Computed values

Q: What does DFT-r2SCAN give for lanthanum cobalt palladium germanide (La2CoPd3Ge4) (P4mm, no. 99)?
A: The 4d-projected electron count per Pd site in the occupied bands is 9.2, the occupied Pd 4d band center relative to the Fermi level is -3.54 eV, the 4s-projected electron count per Ge site in the occupied bands is 1.4, the occupied Ge 4s band center relative to the Fermi level is -8.80 eV, the 4p-projected electron count per Ge site in the occupied bands is 2.8 and the occupied Ge 4p band center relative to the Fermi level is -3.07 eV.